Computed values

Q: What does a dielectric-dependent hybrid + SOC give for the junction between SrGe0.25Zr0.75O3 and Y0.5La0.5ScO3, pseudomorphic on SrGe0.25Zr0.75O3(001) (remark: this method failed a lab check: barrier for electrons)?
A: The conduction band discontinuity ΔEc (positive if higher in Y0.5La0.5ScO3) is 0.673 eV.

Task: estimate the a dielectric-dependent hybrid + SOC result for the junction between BaTiO3 and PbSnO3, pseudomorphic on La0.5Bi0.5Sc0.5In0.5O3(001) (remark: this method failed a lab check: barrier for electrons).
Answer: conduction band discontinuity ΔEc (positive if higher in PbSnO3) 0.223 eV

Q: What does a dielectric-dependent hybrid + SOC give for the junction between KNbO3 and LaSc0.75Ga0.25O3, pseudomorphic on PrScO3(001) (remark: this method failed a lab check: barrier for electrons)?
A: The conduction band discontinuity ΔEc (positive if higher in LaSc0.75Ga0.25O3) is 3.309 eV.

Task: estimate the HSE06 + SOC result for GaAs0.5625P0.4375/Al0.375Ga0.625P on GaP(001).
Answer: conduction band discontinuity ΔEc (positive if higher in Al0.375Ga0.625P) -0.211 eV, valence band discontinuity ΔEv (positive if higher in GaAs0.5625P0.4375) 0.662 eV, calculated bandgap of GaAs0.5625P0.4375 1.764 eV and calculated bandgap of Al0.375Ga0.625P 2.215 eV

Task: estimate the a dielectric-dependent hybrid + SOC result for the junction between Ba0.5Sr0.5Zr0.25Hf0.75O3 and BiScO3, pseudomorphic on BiScO3(001) (remark: this method failed a lab check: barrier for electrons).
Answer: conduction band discontinuity ΔEc (positive if higher in BiScO3) -1.068 eV

Q: What does a dielectric-dependent hybrid + SOC give for the junction between BiInO3 and Ag0.5K0.5NbO3, pseudomorphic on NdScO3(001) (remark: this method failed a lab check: barrier for electrons)?
A: The conduction band discontinuity ΔEc (positive if higher in Ag0.5K0.5NbO3) is -1.084 eV.

Task: estimate the HSE06 + SOC result for the junction between Al0.0625Ga0.9375As0.1875P0.8125 and AlP0.6875As0.3125, pseudomorphic on GaP(001).
Answer: conduction band discontinuity ΔEc (positive if higher in AlP0.6875As0.3125) -0.544 eV, valence band discontinuity ΔEv (positive if higher in Al0.0625Ga0.9375As0.1875P0.8125) 0.440 eV, calculated bandgap of Al0.0625Ga0.9375As0.1875P0.8125 2.046 eV and calculated bandgap of AlP0.6875As0.3125 1.942 eV

Q: What does HSE06 + SOC give for Al0.5625Ga0.4375As0.4375Sb0.5625/GaAs0.75Sb0.25 on InP(001)?
A: The conduction band discontinuity ΔEc (positive if higher in GaAs0.75Sb0.25) is -0.748 eV, the valence band discontinuity ΔEv (positive if higher in Al0.5625Ga0.4375As0.4375Sb0.5625) is -0.100 eV, the calculated bandgap of Al0.5625Ga0.4375As0.4375Sb0.5625 is 1.449 eV and the calculated bandgap of GaAs0.75Sb0.25 is 0.600 eV.

Q: What does HSE06 + SOC give for the junction between In0.1875Ga0.8125P0.8125Sb0.1875 and AlSb0.1875P0.8125, pseudomorphic on GaAs(001)?
A: The conduction band discontinuity ΔEc (positive if higher in AlSb0.1875P0.8125) is -0.507 eV, the valence band discontinuity ΔEv (positive if higher in In0.1875Ga0.8125P0.8125Sb0.1875) is 0.344 eV, the calculated bandgap of In0.1875Ga0.8125P0.8125Sb0.1875 is 1.684 eV and the calculated bandgap of AlSb0.1875P0.8125 is 1.522 eV.

Q: What does a dielectric-dependent hybrid + SOC give for the junction between β-Ga1.25Al0.75O3 and β-Ga0.5Al1.5O3, pseudomorphic on β-Ga0.5Al1.5O3(−201)?
A: The conduction band discontinuity ΔEc (positive if higher in β-Ga0.5Al1.5O3) is 0.693 eV, the calculated bandgap of β-Ga1.25Al0.75O3 is 6.102 eV and the calculated bandgap of β-Ga0.5Al1.5O3 is 7.043 eV.

Task: estimate the HSE06 + SOC result for the junction between Al0.625Ga0.375P0.3125Sb0.6875 and In0.875Al0.125As0.1875P0.8125, pseudomorphic on InP(001).
Answer: conduction band discontinuity ΔEc (positive if higher in In0.875Al0.125As0.1875P0.8125) -0.570 eV, valence band discontinuity ΔEv (positive if higher in Al0.625Ga0.375P0.3125Sb0.6875) 0.645 eV, calculated bandgap of Al0.625Ga0.375P0.3125Sb0.6875 1.333 eV and calculated bandgap of In0.875Al0.125As0.1875P0.8125 1.407 eV

Task: estimate the HSE06 + SOC result for the junction between GaP and Al0.3125Ga0.6875As0.25P0.75, pseudomorphic on GaP(110).
Answer: conduction band discontinuity ΔEc (positive if higher in Al0.3125Ga0.6875As0.25P0.75) -0.228 eV, valence band discontinuity ΔEv (positive if higher in GaP) -0.051 eV, calculated bandgap of GaP 2.218 eV and calculated bandgap of Al0.3125Ga0.6875As0.25P0.75 1.939 eV

Task: estimate the HSE06 + SOC result for the junction between In0.6875Ga0.3125As0.625Sb0.375 and GaSb, pseudomorphic on GaSb(001).
Answer: conduction band discontinuity ΔEc (positive if higher in GaSb) 0.687 eV, valence band discontinuity ΔEv (positive if higher in In0.6875Ga0.3125As0.625Sb0.375) -0.259 eV, calculated bandgap of In0.6875Ga0.3125As0.625Sb0.375 0.160 eV and calculated bandgap of GaSb 0.589 eV

Q: What does HSE06 + SOC give for the junction between ZnSe0.125S0.875 and Ga0.25Al0.75P, pseudomorphic on AlP(110) (remark: this method failed a lab check: barrier for electrons)?
A: The conduction band discontinuity ΔEc (positive if higher in Ga0.25Al0.75P) is -0.162 eV.

Task: estimate the a dielectric-dependent hybrid + SOC result for KTaO3/PbHf0.25Ge0.75O3 on KTaO3(001) (remark: this method failed a lab check: barrier for electrons).
Answer: conduction band discontinuity ΔEc (positive if higher in PbHf0.25Ge0.75O3) 0.021 eV

Task: estimate the HSE06 + SOC result for the junction between Ge and In0.125Al0.875P0.625Sb0.375, pseudomorphic on Ge(110) (remark: this method failed a lab check: barrier for electrons).
Answer: conduction band discontinuity ΔEc (positive if higher in In0.125Al0.875P0.625Sb0.375) -0.173 eV